missing O atom with H added, near the boundary of amorphous HfO2 on amorphous In2O3, 1.3 Å into the amorphous In2O3 from interface 1 / r²SCAN (remark: one site in one model; the passivant doesn't stay bonded at the defect; its depth differs with its charge; this method missed its lab check) / r(O-H) at charge +3: 0.993 Å / harmonic O-H stretch wavenumber, charge state +3: 3134 cm⁻¹ / anharmonic ν̃(O–H) stretch, charge state +3: 2738 cm⁻¹ / harmonic O-D bond-stretching wavenumber, charge state q = +3: 2281 cm⁻¹ / anharmonically corrected O-D stretch wavenumber for charge state +3: 2078 cm⁻¹